Computed values

Task: estimate the PET-OMat-S (machine-learned potential) result for ordered ScRhTe<sub>0.75</sub>S<sub>0.25</sub> [P-43m].
Answer: incompressibility 117 GPa

Q: What does DFT (PBEsol) give for ordered Hf<sub>0.5</sub>Zr<sub>0.5</sub>B [P4/mmm]?
A: The enthalpy of formation is -0.41 eV/atom.

Task: estimate the HSE06 hybrid DFT result for Ta2RuAl3 [R-3m].
Answer: frequency of the lowest Γ-point optical mode (negative values denote imaginary frequencies) 91.63 cm-1

Experiment gives InS (Pnnm) a formation enthalpy of -33 kcal/mol (298 K).
Task: estimate the r²SCAN+D3(BJ) result for indium monosulfide (InS) [F-43m].
Answer: enthalpy of formation -0.35 eV/atom